CaYNbVO6 [Pc] | r2SCAN+U | atomic volume: 11.9 Å³ per atom
trigonal V₂TiCl₆ [#162] | r2SCAN+U+rVV10 (remark: the magnetic order is undecided) | total magnetic moment per atom: 0.44 Bohr magnetons per atom
Ca2Fe2N3 [C2/m] | r2SCAN, Reuss's bound at 300 K | Reuss bulk modulus KR at room temperature (r2SCAN): 108.5 GPa
cubic Cs₄B₆Bi₃Sb₈ [#196] | HSE | E_f: -0.20 eV per atom
monoclinic OF₆C [#8] | r2SCAN+rVV10 | atomic volume: 12.8 Å³ per atom
monoclinic Rh₂PaY₂ [#15] | r2SCAN with the coupling to phonons | r2SCAN Sommerfeld coefficient: 21.00 mJ/(mol K²)
tetragonal In₄ZnMgGe₂N₈ [#81] | r2SCANh (remark: without LO-TO splitting) | ω_max(Γ): 734 cm^-1
orthorhombic BaS₂ [#64] | rev-vdW-DF2 | calculated density: 3.78 g/cm3 | energy above the lowest-energy combination of other phases: 66 meV/atom; vs expt.: BaS2 (YbS2 type, C2/c): density = 3.84 g/cm³ (single crystal, X-ray density, X-ray diffraction)